{"formula": "initially bare Al(110), after adsorbing 4.4 N per nm²", "case": "0.90 nm² cell", "xc": "r²SCAN+rVV10", "remark": "a rebuilt layer, which a real surface needn't reach", "average N-Al bond length for added N bonded to 4 Al (at least one of them more than 0.6 Å above the N) [Å]": 1.908}